Formula & Symmetry & Functional & Calculated energy gap [eV] \\
\hline
NbCr2B2 & I4/mmm & r2SCAN & 0.00 \\